Computed values

When Ti on In's site next to Zn on In's site in bixbyite In2O3 in Ia-3 (charge +1, spin 1/2, on the In site with 6 O at a mean 2.19 Å and the In site with 6 O at a mean 2.19 Å, about C1 symmetry, nucleus: In with 6 O at 2.15 to 2.19 Å, 2.16 Å from the atom with the most spin) is calculated with PBEsol on HSE06 geometries (remark: a lower, rearranged state exists), the NQCC of ¹¹⁵In is -90.6 MHz and the site spin magnetisation (Voronoi-cell integration) is -0.007 electrons.
We ran DD-PBE0 on HSE06 geometries on the W_{In}–V_{In} pair in InGaZnO4 in P2/m (Ga and Zn ordered in rows, charge -1, spin 1/2, on the In site with 6 O at a mean 2.19 Å and the In site with 6 O at a mean 2.19 Å, about C1 symmetry, nucleus: In with 6 O at 2.15 to 2.25 Å, 3.35 Å from the atom with the most spin) (remark: sensitive to the k-mesh) and found that its NQCC of ¹¹⁵In is 153 MHz and its site spin magnetisation (Voronoi-cell integration) is 0.015 electrons.
We ran PBEsol on HSE06 geometries on the In_{Hf}–Cu_{i} pair in monoclinic HfO2 (charge -1, spin 1/2, about C1 symmetry, nucleus: In with 7 O at 2.16 to 2.34 Å and 1 Cu at 2.58 Å, part of the defect, 2.58 Å from the atom with the most spin) (remark: this charge is never the stable one) and found that its NQCC of ¹¹⁵In is -79.3 MHz and its site spin magnetisation (Voronoi-cell integration) is 0.003 electrons.
When the In_{Ga}–Mn_{Ga} pair in alpha-GaN (charge +1, spin 3/2, about C1 symmetry, nucleus: In with 4 N at 2.09 to 2.16 Å, part of the defect, 3.21 Å from the atom with the most spin) is calculated with DFT-HSE06, the NQCC of ¹¹⁵In is 119 MHz, the quadrupolar asymmetry parameter ηQ is 0.30, the site spin magnetisation (Voronoi-cell integration) is 0.005 electrons, the PAW-sphere s spin population of the atom is 0.004 electrons, the Np↑ − Np↓ in the atom's PAW sphere is 0.004 electrons and the d-projected spin magnetization within the atom's PAW sphere is -0.001 electrons.